Calculated properties

- clean InAs(001) beta2(2x4), reaction Al(CH3)3(g) → Al(CH3)2* + CH3* (dissociative adsorption; Al(CH3)2 goes to the As atom and CH3 to the In atom) at a threefold atom at the trench's edge and the dimer atom that it bears (bare In and bare As), in-plane supercell area 2.96 nm²: r²SCAN+rVV10 zero-point energy correction to the activation energy from the adsorbed state 0.00 eV, zero-point energy correction to the transition-state energy relative to the separated reactants 0.05 eV, ZPE contribution to the adsorption energy of the precursor state before reaction 0.05 eV, ΔE_ZPE of the product state, referenced to the separated reactants 0.05 eV
- Cl/NH-terminated β-Si3N4(0001) (6.0 Cl/nm², 6.0 NH/nm²), etch step (*N)2(*NH)SiCl + HF(g) → (*N)(*NH)SiClF + *NH (HF breaking the Si-N back bond (to *N)), A_cell = 1.50 nm²: r²SCAN+rVV10 ZPE correction to the activation energy from the adsorbed state 0.00 eV, ZPE correction to the transition-state energy relative to the separated reactants 0.03 eV, zero-point contribution to the adsorption energy of the reactant 0.04 eV, vibrational zero-point correction to the product energy with respect to the infinitely separated reactants 0.11 eV
- hydroxylated rutile SnO2(110), with 4.7 terminal OH and 4.7 bridging OH per nm², reaction O-ZnEt* + H2O → O-Zn(OH)* + C2H6 (co-reactant's ligand exchange; following O-H* + ZnEt2 → O-ZnEt* + C2H6; the grafted Zn is bonded to one O and one OH of the surface), 1.29 nm² cell: r²SCAN+rVV10 (remark: sensitive to the slab's thickness) zero-point energy correction to the activation energy from the adsorbed state -0.10 eV, zero-point energy correction to the transition-state energy relative to the separated reactants 0.00 eV, ZPE contribution to the adsorption energy of the precursor state before reaction 0.10 eV
- α-cristobalite SiO2(101) with 4.9 × 10¹⁴ F atoms per cm², ligand transfer F* + BI3 → I* + BFI2, which hands I to a top Si atom (originally bonded to 3 O and 1 F), 1.63 nm² slab cell: r²SCAN+rVV10 zero-point correction to the activation barrier from the adsorbed state -0.02 eV, zero-point energy correction to the transition-state energy, relative to the separated reactants -0.02 eV, zero-point energy contribution to the adsorption energy prior to reaction 0.01 eV, zero-point contribution to the reaction energy with reactants and products both at infinite separation 0.00 eV